DFT results

HSE06@PBE predicts that ordered W0.5Mo0.5S0.75Se1.25 in No. 156 (P = 4 GPa) has a calculated VBM–CBM gap of 0.84 eV.
DFT-HSE06 gives GeSiO4 in Pmn21 a calculated VBM–CBM gap of 4.50 eV.
vdW-DF-cx predicts that a 2D form of Tl4O3 (+1% in-plane biaxial strain) has a calculated VBM–CBM gap of 1.08 eV.
HSE03 gives Ba2PbOsO6 in No. 225 (P = 3 GPa) a calculated VBM–CBM gap of 0.00 eV.